Computed values

HfZrTiTe5S in P1
functional: HSEsol+SOC
calculated E_g: 0.00 eV